{"compound": "the gas-phase reaction HfCpCl3 + SiH(NH2)3 → HfHCl3 + Si(NH2)3(cyclo[CHCHCHCHCH])", "system": "second reactant: a molecular model of a hydride on nitride; surface modeled: silicon nitride", "method": "transition-state theory with Eckart tunneling on ωB97M-V//ωB97X-D3(BJ)", "remark": "not checked against measurements; another of the model's groups binds in the highest saddle, which may lie too low", "log10 of the high-pressure-limit rate constant (cm³ molecule⁻¹ s⁻¹) at 100 °C": -36.2, "log10 of the high-pressure-limit rate constant (cm³ molecule⁻¹ s⁻¹) at 200 °C": -32.1, "log10 of the high-pressure-limit rate constant (cm³ molecule⁻¹ s⁻¹) at 300 °C": -29.5, "log10 of the high-pressure-limit rate constant (cm³ molecule⁻¹ s⁻¹) at 400 °C": -27.6}
{"compound": "the gas-phase reaction Ru(C2H5)Cp(CO) + Si(OH)2(OSiH3)2 → RuH(OSi(OH)(OSiH3)2)(C2H5)Cp(CO)", "system": "second reactant: a molecular model of a geminal silanol; surface modeled: silica", "method": "transition-state theory with Eckart tunneling on PW6B95-D3(BJ)//ωB97X-D3(BJ)", "remark": "not checked against measurements", "log10 of the high-pressure-limit rate constant (cm³ molecule⁻¹ s⁻¹) at 100 °C": -26.6, "log10 of the high-pressure-limit rate constant (cm³ molecule⁻¹ s⁻¹) at 200 °C": -24.6, "log10 of the high-pressure-limit rate constant (cm³ molecule⁻¹ s⁻¹) at 300 °C": -23.3, "log10 of the high-pressure-limit rate constant (cm³ molecule⁻¹ s⁻¹) at 400 °C": -22.4}
{"compound": "metathesis reaction AlH(CH3)2 + SiCl4 → AlH(CH3)Cl + SiCl3CH3 in the gas phase", "method": "transition-state theory with Eckart tunneling on PBE0-D3(BJ)//ωB97X-D3(BJ)", "remark": "not checked against measurements", "log10 of the high-pressure-limit rate constant (cm³ molecule⁻¹ s⁻¹) at 100 °C": -25.5, "log10 of the high-pressure-limit rate constant (cm³ molecule⁻¹ s⁻¹) at 200 °C": -23.3, "log10 of the high-pressure-limit rate constant (cm³ molecule⁻¹ s⁻¹) at 300 °C": -21.9, "log10 of the high-pressure-limit rate constant (cm³ molecule⁻¹ s⁻¹) at 400 °C": -20.8}
{"compound": "the gas-phase abstraction SiH(CH3)3 + OH → Si(CH3)3 + H2O", "method": "transition-state theory with Eckart tunneling on r2SCAN-D4//ωB97X-D3(BJ)", "remark": "overstated, as the saddle lies below the reactants", "log10 of the high-pressure-limit rate constant (cm³ molecule⁻¹ s⁻¹) at 100 °C": -10.2, "log10 of the high-pressure-limit rate constant (cm³ molecule⁻¹ s⁻¹) at 200 °C": -10.4, "log10 of the high-pressure-limit rate constant (cm³ molecule⁻¹ s⁻¹) at 300 °C": -10.5, "log10 of the high-pressure-limit rate constant (cm³ molecule⁻¹ s⁻¹) at 400 °C": -10.6}
{"compound": "gas-phase reaction of Co(CO)2(NO) with Si2H6 giving the oxidative-addition product Co(SiH3)2(CO)2(NO)", "method": "transition-state theory with Eckart tunneling on PW6B95-D3(BJ)//ωB97X-D3(BJ)", "remark": "the same calculation in ωB97M-V missed its lab check on rates; spin-contaminated; overstated, as the saddle lies below the reactants; may be far slower at low pressure", "log10 of the high-pressure-limit rate constant (cm³ molecule⁻¹ s⁻¹) at 100 °C": -14.9, "log10 of the high-pressure-limit rate constant (cm³ molecule⁻¹ s⁻¹) at 200 °C": -15.1, "log10 of the high-pressure-limit rate constant (cm³ molecule⁻¹ s⁻¹) at 300 °C": -15.2, "log10 of the high-pressure-limit rate constant (cm³ molecule⁻¹ s⁻¹) at 400 °C": -15.2}
{"compound": "gas-phase abstraction Ru(dmbd)(CO)3 + CH3 → Ru(CH3C(CH2)C(CH2)CH2)(CO)3 + CH4", "system": "dmbd: 2,3-dimethylbutadiene", "method": "transition-state theory with Eckart tunneling on PW6B95-D3(BJ)//ωB97X-D3(BJ)", "remark": "not checked against measurements", "log10 of the high-pressure-limit rate constant (cm³ molecule⁻¹ s⁻¹) at 100 °C": -17.3, "log10 of the high-pressure-limit rate constant (cm³ molecule⁻¹ s⁻¹) at 200 °C": -16.6, "log10 of the high-pressure-limit rate constant (cm³ molecule⁻¹ s⁻¹) at 300 °C": -16.1, "log10 of the high-pressure-limit rate constant (cm³ molecule⁻¹ s⁻¹) at 400 °C": -15.6}
{"compound": "gas-phase oxidative addition RhCp(CO) + H2O → RhHCp(OH)(CO)", "method": "transition-state theory with Eckart tunneling on PW6B95-D3(BJ)//ωB97X-D3(BJ)", "remark": "the same calculation in ωB97M-V missed its lab check on rates; may be far slower at low pressure", "log10 of the high-pressure-limit rate constant (cm³ molecule⁻¹ s⁻¹) at 100 °C": -17.0, "log10 of the high-pressure-limit rate constant (cm³ molecule⁻¹ s⁻¹) at 200 °C": -16.4, "log10 of the high-pressure-limit rate constant (cm³ molecule⁻¹ s⁻¹) at 300 °C": -15.9, "log10 of the high-pressure-limit rate constant (cm³ molecule⁻¹ s⁻¹) at 400 °C": -15.5}
{"compound": "gas-phase reaction HfCl4 + cyclo[NHSiH2NHSiH2] → Hf(NHSiH2NHSiH2Cl)Cl3", "system": "second reactant: a molecular model of a silazane ring of two Si; surface modeled: silicon nitride", "method": "transition-state theory with Eckart tunneling on ωB97M-V//ωB97X-D3(BJ)", "remark": "not checked against measurements; a structure keeps a stray imaginary mode; overstated, as the saddle lies below the reactants", "log10 of the high-pressure-limit rate constant (cm³ molecule⁻¹ s⁻¹) at 100 °C": -12.3, "log10 of the high-pressure-limit rate constant (cm³ molecule⁻¹ s⁻¹) at 200 °C": -12.8, "log10 of the high-pressure-limit rate constant (cm³ molecule⁻¹ s⁻¹) at 300 °C": -13.2, "log10 of the high-pressure-limit rate constant (cm³ molecule⁻¹ s⁻¹) at 400 °C": -13.4}
{"compound": "the gas-phase ligand exchange NiCp2 + Al(CH3)3 → Ni(CH3)Cp + Al(CH3)2Cp", "method": "transition-state theory with Eckart tunneling on r2SCAN-D4//ωB97X-D3(BJ)", "remark": "not checked against measurements; one step's saddle wasn't found in DFT", "log10 of the high-pressure-limit rate constant (cm³ molecule⁻¹ s⁻¹) at 100 °C": -23.9, "log10 of the high-pressure-limit rate constant (cm³ molecule⁻¹ s⁻¹) at 200 °C": -20.4, "log10 of the high-pressure-limit rate constant (cm³ molecule⁻¹ s⁻¹) at 300 °C": -18.3, "log10 of the high-pressure-limit rate constant (cm³ molecule⁻¹ s⁻¹) at 400 °C": -17.2}
{"compound": "gas-phase reaction Si(CH3)3(OCH3) + cyclo[CH2SiH2CH2SiH2] → Si(CH3)3(CH2SiH2CH2SiH2OCH3)", "system": "second reactant: a molecular model of a carbosilane ring of two Si; surface modeled: a low-k organosilicate", "method": "transition-state theory with Eckart tunneling on r2SCAN-D4//ωB97X-D3(BJ)", "remark": "not checked against measurements", "log10 of the high-pressure-limit rate constant (cm³ molecule⁻¹ s⁻¹) at 100 °C": -39.5, "log10 of the high-pressure-limit rate constant (cm³ molecule⁻¹ s⁻¹) at 200 °C": -34.6, "log10 of the high-pressure-limit rate constant (cm³ molecule⁻¹ s⁻¹) at 300 °C": -31.4, "log10 of the high-pressure-limit rate constant (cm³ molecule⁻¹ s⁻¹) at 400 °C": -29.1}
{"compound": "gas-phase addition of CH3OH to iridium mono(acetylacetonate) producing IrH(CH3O)(acac)", "system": "acac: acetylacetonate", "method": "transition-state theory with Eckart tunneling on ωB97M-V//ωB97X-D3(BJ)", "remark": "this method missed its lab check on rates; in ωB97M-V at 300 °C it's limited by collisions, so only an upper bound; overstated, as the saddle lies below the reactants; may be far slower at low pressure", "log10 of the high-pressure-limit rate constant (cm³ molecule⁻¹ s⁻¹) at 100 °C": -9.4, "log10 of the high-pressure-limit rate constant (cm³ molecule⁻¹ s⁻¹) at 200 °C": -9.3, "log10 of the high-pressure-limit rate constant (cm³ molecule⁻¹ s⁻¹) at 300 °C": -9.4, "log10 of the high-pressure-limit rate constant (cm³ molecule⁻¹ s⁻¹) at 400 °C": -9.7}
{"compound": "Ir(Me-amd)(CO)2 + NH3 → IrH(Me-amd)(NH2)(CO)2 (oxidative addition, gas phase)", "system": "Me-amd: N,N'-dimethylacetamidinate", "method": "transition-state theory with Eckart tunneling on ωB97M-V//ωB97X-D3(BJ)", "remark": "this method missed its lab check on rates; may be far slower at low pressure", "log10 of the high-pressure-limit rate constant (cm³ molecule⁻¹ s⁻¹) at 100 °C": -34.5, "log10 of the high-pressure-limit rate constant (cm³ molecule⁻¹ s⁻¹) at 200 °C": -30.2, "log10 of the high-pressure-limit rate constant (cm³ molecule⁻¹ s⁻¹) at 300 °C": -27.3, "log10 of the high-pressure-limit rate constant (cm³ molecule⁻¹ s⁻¹) at 400 °C": -25.2}
{"compound": "reaction of SiCl4 with (CH3)3CNH2 to form SiCl3NHC(CH3)3 and HCl in the gas phase", "method": "transition-state theory with Eckart tunneling on PW6B95-D3(BJ)//ωB97X-D3(BJ)", "remark": "the same calculation in ωB97M-V missed its lab check on rates", "log10 of the high-pressure-limit rate constant (cm³ molecule⁻¹ s⁻¹) at 100 °C": -22.8, "log10 of the high-pressure-limit rate constant (cm³ molecule⁻¹ s⁻¹) at 200 °C": -21.2, "log10 of the high-pressure-limit rate constant (cm³ molecule⁻¹ s⁻¹) at 300 °C": -20.2, "log10 of the high-pressure-limit rate constant (cm³ molecule⁻¹ s⁻¹) at 400 °C": -19.4}
{"compound": "metathesis reaction WCl5 + SiH(CH3)3 → WHCl4 + SiCl(CH3)3 in the gas phase", "method": "transition-state theory with Eckart tunneling on r2SCAN-D4//ωB97X-D3(BJ)", "remark": "not checked against measurements; strong spin-orbit coupling is left out", "log10 of the high-pressure-limit rate constant (cm³ molecule⁻¹ s⁻¹) at 100 °C": -19.3, "log10 of the high-pressure-limit rate constant (cm³ molecule⁻¹ s⁻¹) at 200 °C": -18.4, "log10 of the high-pressure-limit rate constant (cm³ molecule⁻¹ s⁻¹) at 300 °C": -17.7, "log10 of the high-pressure-limit rate constant (cm³ molecule⁻¹ s⁻¹) at 400 °C": -17.3}
{"compound": "gas-phase formation of BCl2SiCl3 and HCl from BCl3 and SiHCl3 by silylation", "method": "transition-state theory with Eckart tunneling on CCSD(T)//ωB97X-D3(BJ)", "remark": "not checked against measurements", "log10 of the high-pressure-limit rate constant (cm³ molecule⁻¹ s⁻¹) at 100 °C": -42.1, "log10 of the high-pressure-limit rate constant (cm³ molecule⁻¹ s⁻¹) at 200 °C": -36.2, "log10 of the high-pressure-limit rate constant (cm³ molecule⁻¹ s⁻¹) at 300 °C": -32.4, "log10 of the high-pressure-limit rate constant (cm³ molecule⁻¹ s⁻¹) at 400 °C": -29.7}
{"compound": "gas-phase reaction between SiF4 and SiH3 yielding SiF3 and SiH3F by abstraction", "method": "transition-state theory with Eckart tunneling on CCSD(T)//ωB97X-D3(BJ)", "remark": "this method's rates of abstraction were about tenfold off measurements", "log10 of the high-pressure-limit rate constant (cm³ molecule⁻¹ s⁻¹) at 100 °C": -31.9, "log10 of the high-pressure-limit rate constant (cm³ molecule⁻¹ s⁻¹) at 200 °C": -27.8, "log10 of the high-pressure-limit rate constant (cm³ molecule⁻¹ s⁻¹) at 300 °C": -25.1, "log10 of the high-pressure-limit rate constant (cm³ molecule⁻¹ s⁻¹) at 400 °C": -23.1}
{"compound": "gas-phase reaction Al(CH3)3 + Si(NH2)4 → Al(NHSi(NH2)3)(CH3)2 + CH4", "system": "second reactant: a molecular model of an amino group; surface modeled: silicon nitride", "method": "transition-state theory with Eckart tunneling on PW6B95-D3(BJ)//ωB97X-D3(BJ)", "remark": "not checked against measurements", "log10 of the high-pressure-limit rate constant (cm³ molecule⁻¹ s⁻¹) at 100 °C": -16.3, "log10 of the high-pressure-limit rate constant (cm³ molecule⁻¹ s⁻¹) at 200 °C": -16.0, "log10 of the high-pressure-limit rate constant (cm³ molecule⁻¹ s⁻¹) at 300 °C": -15.7, "log10 of the high-pressure-limit rate constant (cm³ molecule⁻¹ s⁻¹) at 400 °C": -15.5}
{"compound": "metathesis reaction MoCl4 + Si2H6 → MoHCl3 + SiH3SiH2Cl in the gas phase", "method": "transition-state theory with Eckart tunneling on CCSD(T)//ωB97X-D3(BJ)", "remark": "not checked against measurements; its basis overbinds saddles with such heavy atoms, so the barrier is probably too low", "log10 of the high-pressure-limit rate constant (cm³ molecule⁻¹ s⁻¹) at 100 °C": -27.3, "log10 of the high-pressure-limit rate constant (cm³ molecule⁻¹ s⁻¹) at 200 °C": -24.4, "log10 of the high-pressure-limit rate constant (cm³ molecule⁻¹ s⁻¹) at 300 °C": -22.6, "log10 of the high-pressure-limit rate constant (cm³ molecule⁻¹ s⁻¹) at 400 °C": -21.2}
{"compound": "the gas-phase ligand exchange Pt(MeCp)(CH3)3 + AlI3 → Pt(MeCp)(CH3)2I + Al(CH3)I2", "method": "transition-state theory with Eckart tunneling on PBE0-D3(BJ)//ωB97X-D3(BJ)", "remark": "not checked against measurements", "log10 of the high-pressure-limit rate constant (cm³ molecule⁻¹ s⁻¹) at 100 °C": -23.5, "log10 of the high-pressure-limit rate constant (cm³ molecule⁻¹ s⁻¹) at 200 °C": -22.1, "log10 of the high-pressure-limit rate constant (cm³ molecule⁻¹ s⁻¹) at 300 °C": -21.1, "log10 of the high-pressure-limit rate constant (cm³ molecule⁻¹ s⁻¹) at 400 °C": -20.4}
{"compound": "the gas-phase addition OsO4 + SiH4 → OsO2(SiH3O)(OH)", "method": "transition-state theory with Eckart tunneling on ωB97M-V//ωB97X-D3(BJ)", "remark": "not checked against measurements; may be far slower at low pressure", "log10 of the high-pressure-limit rate constant (cm³ molecule⁻¹ s⁻¹) at 100 °C": -22.9, "log10 of the high-pressure-limit rate constant (cm³ molecule⁻¹ s⁻¹) at 200 °C": -20.7, "log10 of the high-pressure-limit rate constant (cm³ molecule⁻¹ s⁻¹) at 300 °C": -19.2, "log10 of the high-pressure-limit rate constant (cm³ molecule⁻¹ s⁻¹) at 400 °C": -18.1}
{"compound": "reaction of HfF4 with HI to form HfF3I and HF in the gas phase", "method": "transition-state theory with Eckart tunneling on CCSD(T)//ωB97X-D3(BJ)", "remark": "the same calculation in ωB97M-V missed its lab check on rates; its basis overbinds saddles with such heavy atoms, so the barrier is probably too low", "log10 of the high-pressure-limit rate constant (cm³ molecule⁻¹ s⁻¹) at 100 °C": -17.0, "log10 of the high-pressure-limit rate constant (cm³ molecule⁻¹ s⁻¹) at 200 °C": -16.1, "log10 of the high-pressure-limit rate constant (cm³ molecule⁻¹ s⁻¹) at 300 °C": -15.5, "log10 of the high-pressure-limit rate constant (cm³ molecule⁻¹ s⁻¹) at 400 °C": -15.0}
{"compound": "reaction of Ir(CH2CHCH2)(CO)3 with CH3OH to form Ir(CH3O)(CO)3 and CH3CHCH2 in the gas phase", "method": "transition-state theory with Eckart tunneling on r2SCAN-D4//ωB97X-D3(BJ)", "remark": "the same calculation in ωB97M-V missed its lab check on rates", "log10 of the high-pressure-limit rate constant (cm³ molecule⁻¹ s⁻¹) at 100 °C": -21.3, "log10 of the high-pressure-limit rate constant (cm³ molecule⁻¹ s⁻¹) at 200 °C": -19.9, "log10 of the high-pressure-limit rate constant (cm³ molecule⁻¹ s⁻¹) at 300 °C": -19.0, "log10 of the high-pressure-limit rate constant (cm³ molecule⁻¹ s⁻¹) at 400 °C": -18.3}
{"compound": "gas-phase reaction of Ru(CO)3 with CH3OH giving the oxidative-addition product RuH(CH3O)(CO)3", "method": "transition-state theory with Eckart tunneling on r2SCAN-D4//ωB97X-D3(BJ)", "remark": "the same calculation in ωB97M-V missed its lab check on rates; overstated, as the saddle lies below the reactants; may be far slower at low pressure", "log10 of the high-pressure-limit rate constant (cm³ molecule⁻¹ s⁻¹) at 100 °C": -10.5, "log10 of the high-pressure-limit rate constant (cm³ molecule⁻¹ s⁻¹) at 200 °C": -11.3, "log10 of the high-pressure-limit rate constant (cm³ molecule⁻¹ s⁻¹) at 300 °C": -11.8, "log10 of the high-pressure-limit rate constant (cm³ molecule⁻¹ s⁻¹) at 400 °C": -12.1}
{"compound": "the gas-phase ligand exchange AlF3 + Zn(C2H5)2 → Al(C2H5)F2 + Zn(C2H5)F", "method": "transition-state theory with Eckart tunneling on ωB97M-V//ωB97X-D3(BJ)", "remark": "not checked against measurements; in ωB97M-V at 300 °C it's limited by the products' separation, so only an upper bound; part of the path wasn't followed, so the barrier may be higher; overstated, as the saddle lies below the reactants; the pair may be trapped as a complex", "log10 of the high-pressure-limit rate constant (cm³ molecule⁻¹ s⁻¹) at 100 °C": -15.6, "log10 of the high-pressure-limit rate constant (cm³ molecule⁻¹ s⁻¹) at 200 °C": -14.1, "log10 of the high-pressure-limit rate constant (cm³ molecule⁻¹ s⁻¹) at 300 °C": -13.1, "log10 of the high-pressure-limit rate constant (cm³ molecule⁻¹ s⁻¹) at 400 °C": -12.4}